Simulation summary

According to DFT (r2SCAN), NaAl₂Ge [P4/nmm] has a net magnetic moment of 0.00 μB/atom.

At the r2SCAN+rVV10 level, NaZrS2 [R-3m] shows a net magnetic moment of 0.00 μB/atom.